First-principles data

Within HSE, Co$_{2}$GaLa$_{2}$ in R$\bar{3}$m is found to have a calculated band gap of 0.0 eV.

VTiTaGe3 in Imm2 was studied in GGA-PBEsol, where its volume equals 17 Å³/atom.

Within GGA-PBEsol, Hg$_{4}$MgTe$_{7}$Zn$_{2}$ in Imm2 is found to have a volume of 32 Å³/atom.

InN$_{2}$Zr$_{3}$ in P6$_{3}$/mmc (at 16 GPa) was studied in r²SCAN, where its volume equals 14 Å³/atom.

Mn₃FeCoGe₃ in P6₃22, hexagonal was studied in GGA-PBEsol, where its magnetic moment equals 1.3 μB/atom.

Al$_{4}$As$_{2}$NP in P$\bar{4}$m2 was studied in N12-SX, where its calculated smallest direct gap equals 1.444 eV and its median energy of the optical transitions equals 5.719 eV.

Ga5B2P4Sb3 in R3m was studied in r²SCAN, where its volume equals 21 Å³/atom.

Within rVV10, C$_{24}$H$_{10}$F$_{24}$N$_{10}$Co$_{2}$ in P$\bar{1}$ is found to have a volume of 12 Å³/atom.